Computed values

Crystal; Space group; System; Theory; Result
Cu6La9Sr2BaN12; C2/m, #12; -; DFT (r2SCAN); formation enthalpy -1.05 eV atom⁻¹
NiMgO3; R-3, #148; element: O; r²SCAN+U; energy to create one oxygen vacancy on a crystal facet 1.19 eV
ordered MgHf0.5Zr2Ti0.5N4; I4/mmm, #139; -; DFT (r2SCAN); B_0 243 GPa
CaCu3; R-3m; (02-21) surface; DFT (r2SCAN); surface formation energy 1.04 J/m2